{"compound": "WO(C2HO4)(C2O4)2(H2O)⁻ (aq)", "system": "pentagonal bipyramidal, singlet, ligand bound by 5 carboxyl O, protonated at carboxyl O; ligand, in any protonation state: oxalate", "method": "ωB97M-V/SMD//B3LYP-D4 with no outer waters", "IAO partial charge of W [e]": 2.14, "IAO fragment charge averaged over the C2O4 ligands [e]": -1.11, "Σq_IAO over the C2HO4 ligand [e]": -0.69, "IAO partial charge on the oxo oxygen [e]": -0.49, "net charge of the inner-sphere water molecule in the intrinsic atomic orbital basis [e]": 0.27, "net atomic charge of the most positive H from IAO population analysis [e]": 0.457}